Calculated properties

C on Si's site near the interface of SiO2 on the polar faces of 4H-SiC, 1.3 Å into the amorphous SiO2 from interface 2, the C face, (000-1), of 4H-SiC against SiO2, at a site bonded to 4 O by HSE06 (remark: one site in one model; a metastable level; includes a wider rearrangement of the stack; involves a charge that breaks a bond of the interface's own; this method missed its lab check; includes rebonding) → vertical level above valence band of 4H-SiC (charge -1 to -2) 3.39 eV, relaxation energy after the vertical transition (charge -1 to -2) 0.98 eV, vertical level above valence band of 4H-SiC (charge -2 to -1) 1.66 eV, relaxation energy after the vertical transition (charge -2 to -1) 0.75 eV, mass-weighted displacement ΔQ between the charge states (-1/-2) 10.9 amu^½ Å